First-principles data

| crystal | space group | case | method | remark | result |
|---|---|---|---|---|---|
| Al5B2As7 | R3m | - | SCAN | - | direction-averaged hole mass mh (harmonic mean) 0.219 m₀ |
| Ga2AlPAs2 | I-4m2 | - | optB88-vdW | - | direction-averaged hole mass mh (harmonic mean) 0.143 m₀; Voigt–Reuss–Hill shear modulus 43.44 GPa; isotropic Young's modulus in the Voigt–Reuss–Hill (VRH) scheme 107.0 GPa; elastic modulus C11 132.0 GPa; elastic modulus C12 20.93 GPa |
| Ti2ZrBa3O9 | P4/mmm | - | PBEsol | doubtful | direction-averaged hole mass mh (harmonic mean) 1.253 m₀ |
| Sb2Ti2O7 | Fd-3m | with the lattice vectors of Sb2Sn2O7 | PBEsol | doubtful | direction-averaged hole mass mh (harmonic mean) 2.336 m₀ |